At the PW91 level, Mg$_3$ZnSn$_2$Ge$_2$N$_8$ (space group P1) (remark: doubtful: it includes the strain energy of another functional's geometry) shows a formation energy referenced to the Pc phases of Zn$_2$SnGeN$_4$ and Mg$_2$SnGeN$_4$ of -3.483 meV per atom.